First-principles data

## bare α-Al2O3(0001), ordered monolayer of the carboxylic acid C8H8O2 (R-COOH → RCOO* + H*, R = benzyl, H* on a surface anion)
BEEF-vdW on rev-vdW-DF2 geometries results
remark: not checked against measurements; a small difference, which magnifies errors
reaction energy per additional molecule as coverage goes from 2.56 to 3.41 nm⁻² (negative if favourable): -2.3 eV

## bare NiAl(110), ordered monolayer of the phosphonic acid C10H6F17O3P (R-PO(OH)2 → RPO3H* + ½ H2, R = 1H,1H,2H,2H-perfluorodecyl)
optB88-vdW on rev-vdW-DF2 geometries results
remark: not checked against measurements; a small difference, which magnifies errors
reaction energy per additional molecule as coverage goes from 2.47 to 2.89 nm⁻² (negative if favourable): -4.4 eV
reaction energy per additional molecule as coverage goes from 2.89 to 3.46 nm⁻² (negative if favourable): -3.3 eV

## clean rutile TiO2(110) slab, ordered monolayer of the carboxylic acid C3H6O2 (R-COOH → RCOO* + H*, R = ethyl, H* on a surface anion)
r2SCAN+rVV10 on rev-vdW-DF2 geometries results
remark: not checked against measurements; sensitive to the slab's thickness; a small difference, which magnifies errors; at one density or more, not every molecule is bonded to the surface; at one density or more, protons moved, so the layer isn't quite the equation's product
reaction energy per additional molecule as coverage goes from 3.49 to 5.23 nm⁻² (negative if favourable): -0.9 eV

## adsorbate-free ZrN(100), ordered monolayer of the phosphonic acid C6H7O3P (R-PO(OH)2 → RPO3H* + ½ H2, R = phenyl)
BEEF-vdW on rev-vdW-DF2 geometries results
remark: not checked against measurements; a small difference, which magnifies errors
reaction energy per additional molecule as coverage goes from 3.18 to 3.82 nm⁻² (negative if favourable): -3.5 eV
reaction energy per additional molecule as coverage goes from 3.82 to 4.77 nm⁻² (negative if favourable): -2.5 eV